With HSE06 hybrid DFT, we obtain for a neutral missing P atom (site 3 of 5) in trigonal Ga₆NP₅ (space group No. 156) (48-atom cell) (remark: doubtful) a total magnetic moment per cell of 0.500 Bohr magnetons and a largest local magnetic moment (spin contribution) of 0.059 Bohr magnetons. Calculations on Au substituting for Pd (next to 3 Pb and 6 Yb) in YbPdPb (space group P-62m) (16.7% Au) with mBEEF (remark: doubtful) yield a D(E) averaged from about 0.4 eV below to about 0.4 eV above E_F of 0.426 states/eV per atom.